compound & space group & case & method & result \\
\hline
ZrNbN₂ & #194 & - & r²SCAN & spin polarisation of the current, negative for the minority spin 0.00 %; lowest plasma frequency of any direction 4.58 eV; highest plasma frequency of any direction 5.45 eV; resistivity times mean free path 10.0 10⁻¹⁶ Ω m²; resistivity times mean free path, along the best axis 7.6 10⁻¹⁶ Ω m²; resistivity times mean free path, along the worst axis 11.9 10⁻¹⁶ Ω m² \\
wilkmanite (Ni₃Se₄) & - & - & r2SCAN+rVV10 & bulk modulus 87 GPa \\
ordered ZnSb₁.₅As₀.₅ & #76 & temperature: 900, bands: hse06, carriers: electrons, doping: 19 & strained cells' stresses (r2SCAN) & longitudinal modulus, as AMSET was given it 83 GPa \\
Zr₆SiB₁₁ & #189 & - & r²SCAN & density 5.95 g/cm³; energy above competing phases 80 meV/atom; cohesive energy 6.89 eV/atom; states at Fermi level 0.17 per eV per atom \\
Mg4Zr12C3N13 & R-3m & - & r²SCAN & width of the hyperbolic range of photon energy 0.00 eV; chroma C* 26; lightness L* 41; redness a* 20; yellowness b* -17; least plasma energy over polarisations 4.67 eV \\
K₂Cu₂TiS₄ & #132 & - & r2SCAN+rVV10 & density 3.29 g/cm³; energy above competing phases -60 meV/atom; cohesive energy 4.27 eV/atom \\
Sc2O3 & Amm2 & (010) surface & r²SCAN & surface energy 0.96 J/m2 \\
GaAl3As4 & P-43m & - & AMSET without the carriers' screening of phonons (r2SCAN's bands fitted to HSE06's, with spin-orbit coupling) & mobility of holes at 900 K by AMSET 34 cm²/(V s); peak power factor with holes at 900 K by AMSET 49.7 μW/(cm K²); Seebeck coefficient with 10¹⁹ holes per cm³ at 900 K by AMSET 475 μV/K; peak figure of merit with holes at 900 K for an assumed lattice 1.57; mobility of holes at 900 K by AMSET along the second-best axis 34 cm²/(V s); rate at which polar phonons scatter holes in the pure crystal at 900 K 74.1 per ps \\
GaO & #44 & - & r²SCAN & shear modulus 44 GPa; Young's modulus 110 GPa \\
C35H4 & P-1 & - & r2SCAN+rVV10 & formation energy 0.00 eV/atom \\
InGe2Se & P-3m1 & - & HSE06+D3 & calculated band gap 0.85 eV \\
Zn₇Mn₉S₁₆ & #81 & - & r²SCAN & density 3.70 g/cm³; energy above competing phases 11 meV/atom; cohesive energy 3.76 eV/atom \\